Calculations on C17H17NO3 [P21/m] with r²SCAN+rVV10 shifted to the HSE06 gap yield a n_∞ of 1.84, an electronic part of the relative permittivity (ε_el) of 3.37, a n at 589 nm of 1.92, a birefringence in the long-wavelength limit of 0.502, a birefringence Δn at 589 nm of 0.612 and an Abbe's number of 11.
Calculations on C₁₁H₁₈Cl₂N₄OPdS [P1̄, No. 2] with r²SCAN+rVV10 shifted to the HSE06 gap yield a n_∞ of 1.71, an electronic part of the relative permittivity (ε_el) of 2.94, a n at 589 nm of 1.74, a birefringence in the long-wavelength limit of 0.145, a birefringence Δn at 589 nm of 0.158 and an Abbe's number of 34.
Calculations on Bi₂NiScO₆ [Pc, No. 7] with r²SCAN+U shifted to the HSE06 gap yield a n_∞ of 3.00, an electronic part of the relative permittivity (ε_el) of 8.98, a n at 589 nm of 2.15, a birefringence in the long-wavelength limit of 0.300, a birefringence Δn at 589 nm of 0.249 and a photon energy hν at the 1 per micron onset of direct absorption of 1.06 eV.
Calculations on K₂Sc₂US₆ [C2/m, No. 12] with r²SCAN+rVV10 shifted to the HSE06 gap yield a n_∞ of 2.16, an electronic part of the relative permittivity (ε_el) of 4.65, a n at 589 nm of 2.26, a birefringence in the long-wavelength limit of 0.204, a birefringence Δn at 589 nm of 0.268 and a photon energy hν at the 1 per micron onset of direct absorption of 2.64 eV.
With r²SCAN shifted to the HSE06 gap, we obtain for WO3 [P-421m] a n_∞ of 2.25, an electronic part of the relative permittivity (ε_el) of 5.07, a n at 589 nm of 2.37, a birefringence in the long-wavelength limit of 0.165, a birefringence Δn at 589 nm of 0.225 and an Abbe's number of 14. In the lab, WO3 (P21/c) shows a refractive index of 2.5 (single crystal, 298 K, mean of principal indices, modified Chaulnes method), an electronic permittivity of 5 (300 K) and a size of the birefringence of 0.42 (single crystal, 298 K, maximum birefringence, modified Chaulnes method).
Calculations on C₈H₈Br₂CoN₄ [I4₁22, No. 98] with r²SCAN+rVV10 shifted to the HSE06 gap yield a n_∞ of 1.77, an electronic part of the relative permittivity (ε_el) of 3.13, a n at 589 nm of 1.81, a birefringence in the long-wavelength limit of 0.008, a birefringence Δn at 589 nm of 0.009 and an Abbe's number of 28.
Calculations on C₁₈H₁₄BrNO₂ [P1̄, No. 2] with r²SCAN+rVV10 shifted to the HSE06 gap yield a n_∞ of 1.93, an electronic part of the relative permittivity (ε_el) of 3.74, a n at 589 nm of 2.08, a birefringence in the long-wavelength limit of 0.695, a birefringence Δn at 589 nm of 0.945 and a photon energy hν at the 1 per micron onset of direct absorption of 3.04 eV.
With r²SCAN shifted to the HSE06 gap, we obtain for SrCaCuF₆ [P3̄1c, No. 163] a n_∞ of 1.41, an electronic part of the relative permittivity (ε_el) of 2.00, a n at 589 nm of 1.42, a birefringence in the long-wavelength limit of 0.026, a birefringence Δn at 589 nm of 0.026 and an Abbe's number of 99.